Computed values

* non-crystalline InGaZnO4, O atom (bonded to 3 In; 2.67 Å from the defect) at an O vacancy holding one H (charge +1; as H on metal; the missing O was bonded to 1 In, 1 Ga and 2 Zn; nearest metals Ga at 2.0 Å, Zn at 2.2 Å, Zn at 2.4 Å, In at 3.0 Å and Ga at 3.1 Å): HSE06 on r2SCAN geometries (remark: such values missed their lab check; a learned potential made the glass) quadrupole coupling C_Q of ¹⁷O 5.19 MHz